1. AlB2-type TaB2 (P6/mmm): GGA-PBE enthalpy of formation -0.7 eV per atom [experiment: formation enthalpy -209.2 kJ/mol (298 K)]
2. UO2 (Fm-3m, #225): MACE-MPA-0 (a learned potential that was trained on PBE), at its own relaxed structure and not DFT's enthalpy of formation -3.2 eV per atom [experiment: formation enthalpy -1084 kJ/mol (CaF2 type, 298 K)]